Within DFT (LDA), a 4-layer stack of InSe in AbbA CaaC AbbA BaaB stacking (atomic planes listed from the bottom, A/B/C for anions and a/b/c for cations) (remark: not checked against measurements; the LDA lacks long-range dispersion) is found to have an areal binding energy per interlayer interface of 10.07 meV Å⁻². Within r²SCAN+rVV10, a 5-layer stack of WS2 in AbA BcB CbC BcB CbC stacking (atomic planes listed from the bottom, A/B/C for anions and a/b/c for cations) (remark: not checked against measurements) is found to have an areal binding energy per interlayer interface of 22.63 meV Å⁻², an electrostatic potential offset between vacuum plateaus (top minus bottom) of -54.4 mV and a 2D sheet polarization normal to the plane (positive toward the top) of -0.482 pC/m. Within r²SCAN+rVV10, a 3-layer stack of MoSi2N4 in AbBcBbA CaAbAaC AcCbCcA stacking (atomic planes listed from the bottom, A/B/C for anions and a/b/c for cations) (remark: not checked against measurements) is found to have an areal binding energy per interlayer interface of 28.05 meV Å⁻², an electrostatic potential offset between vacuum plateaus (top minus bottom) of -130.1 mV and a 2D sheet polarization normal to the plane (positive toward the top) of -1.152 pC/m. Within optB86b-vdW, an antiparallel bilayer of PtS2 on H-MoTe2 sliding from AbA BaC to AbA CbA stacking (stacking written from the bottom layer up, anion sites capitalized, lattice mismatch fully accommodated by strain) (remark: not checked against measurements; sensitive to the choice of valence shells) is found to have an interlayer binding energy for AbA BaC stacking of 24.15 meV Å⁻², an activation barrier E_a for lateral sliding from the AbA BaC stacking order of 25.65 meV per unit cell, a sliding energy barrier per unit area from AbA BaC stacking of 2.375 meV Å⁻², a sliding barrier (out of AbA CbA stacking) of 16.59 meV per unit cell and a maximum interlayer shear stress τ_max (from AbA BaC stacking) of 519 MPa.